DFT results

Rb4WO5 (C2); r²SCAN; formation energy from the elements -2.06 eV per atom
magnesium azide (P63/m); PBEsol; formation energy from the elements 0.06 eV per atom
Bi2Ge2S5 (P-3m1); optB86b-vdW; formation energy from the elements -0.35 eV per atom
Y3ONSe2 (C2/m); r²SCAN; formation energy from the elements -2.58 eV per atom
Tl2PbSe2 (P-3m1); r2SCAN+rVV10; formation energy from the elements -0.51 eV per atom
Zr3Nb2Ge3B (Cmcm); r²SCAN; formation energy from the elements -0.76 eV per atom
CrRh2Zn (Fm-3m); PBE; formation energy from the elements -0.23 eV per atom
Ni2Zn3 (P21/m); r²SCAN; formation energy from the elements -0.20 eV per atom
ZrTiGeO6 (P312); r²SCAN; formation energy from the elements -2.90 eV per atom
ThIrP (P-6m2); PBEsol; formation energy from the elements -1.27 eV per atom
CsThS2 (R-3m); PBEsol; formation energy from the elements -1.70 eV per atom
ThCoH3 (Pm-3m); r²SCAN; formation energy from the elements -0.25 eV per atom
ordered Cs0.5Li0.5O (Cmcm); r²SCAN; formation energy from the elements -1.26 eV per atom
Mn2FeNi (P4mm); r²SCAN; formation energy from the elements -0.09 eV per atom
chalcopyrite LiGaTe2 (I-42d); r2SCAN+rVV10; formation energy from the elements -0.72 eV per atom
PbBiO2Cl (Cmcm); r2SCAN+rVV10; formation energy from the elements -1.49 eV per atom